{"compound": "Ti5Sn3", "space_group": "P63/mcm", "method": "DFT (r2SCAN)", "mean density of states in a window of roughly ±0.4 eV centred on EF [states/eV per atom]": 0.843}